## TiAl3 (I4/mmm), P trapped at a vacancy of Ti, P next to 3 Ti and 9 Al, one Al atom moved from its own site to a site of Ti, including the vacancy's formation, P taken from PH3 with release of H2, removed Ti referred to the pure element
DFT (r2SCAN) results
remark: not checked against measurements
solution energy (without zero-point energy): 1.96 eV
solution energy (with zero-point energy): 1.76 eV

## ditantalum nitride (Ta$_2$N) (P$\bar{3}$1m), rhodium substituting for nitrogen, the lowest of the inequivalent sites
RPBE on r²SCAN geometries results
remark: not checked against measurements
solution energy (against bulk Rh and N2): 6.02 eV